Calculated properties

Al2GaLi3S6 [C2] by DFT-LDA (remark: doubtful: it includes the strain energy of another functional's geometry) -> energy of mixing from LiAlS2 and LiGaS2 in the P-4m2 structure 1.585 meV/atom